Within DFT-PBEsol, Au<sub>3</sub>Hf<sub>2</sub> [I4/mmm] (remark: without LO-TO splitting) is found to have a maximum zone-center phonon frequency (no LO-TO splitting) of 144 cm-1. NbMoSe3Te [Imm2] was studied in optB88-vdW, where its density of states N(E) averaged over approximately E<sub>F</sub> ± 0.4 eV equals 0.499 states/eV per atom. Within MACE-MPA-0 (machine-learned potential), a Ge-on-As substitution in AsLaPd [P6<sub>3</sub>/mmc] (1 of 8 replaced) is found to have a substitution energy E<sub>sub</sub> of 0.9 eV. A Hg-on-Al substitution (next to 6 Al, 2 Cu, 2 Ti and 2 W) in Al<sub>8</sub>CuTi<sub>2</sub>W [Amm2] (1 of 24 replaced) was studied in BEEF-vdW (remark: doubtful: it includes the strain energy of another functional's geometry), where its substitution energy E<sub>sub</sub> equals 1.4 eV. A neutral Ir-on-Ca antisite (15-fold site) in Ca3Ir2Si4 [C2/m] (27-atom cell) was studied in DFT (LDA), where its density of states N(E) averaged over approximately E<sub>F</sub> ± 0.4 eV equals 0.398 states/eV per atom. A Sb-on-S substitution in InS [Pnnm] (1 of 16 replaced) was studied in DFT-HSE06 (remark: doubtful: it includes the strain energy of another functional's geometry), where its substitution energy E<sub>sub</sub> equals 2.3 eV. Within DFT-r2SCAN, CoFeTaTi [F-43m] is found to have a density of states N(E) averaged over approximately E<sub>F</sub> ± 0.4 eV of 0.607 states/eV per atom, a spin polarization around the Fermi energy of 62.43 % and a largest local magnetic moment (spin contribution) of 1.444 Bohr magnetons. the CuPt<sub>2</sub>Zn (100) surface [I4/mmm] (4.0 Å slab) was studied in DFT-r2SCAN, where its surface formation energy equals 1.9 J/m^2. IrTa [I4<sub>1</sub>/amd] was studied in DFT-HSE06 (remark: doubtful: it includes the strain energy of another functional's geometry), where its heat of formation equals -0.7 eV atom⁻¹. Mg<sub>2</sub>Pd<sub>5</sub>Pt<sub>7</sub>Sc<sub>2</sub> [I-42m] was studied in MS1 (remark: doubtful: it includes the strain energy of another functional's geometry), where its energy relative to the composition-weighted average of MgScPd<sub>6</sub> and MgScPt<sub>6</sub> in their P4/mmm forms equals -3.749 meV per atom. Neutral interstitial H in Br<sub>4</sub>FeMn [R-3m] (24-site supercell) was studied in DFT-HSE06, where its net magnetic moment of the simulation cell (spin only) equals 35 Bohr magnetons and its largest local magnetic moment (spin contribution) equals 4.643 Bohr magnetons. A Se-on-P substitution (site 5 of 8) in Ga<sub>3</sub>In<sub>5</sub>P<sub>8</sub> [Cm] (1 of 24 replaced) was studied in PET-MAD-S 1.6+D3(BJ) (machine-learned potential), where its substitution energy E<sub>sub</sub> equals -0.3 eV.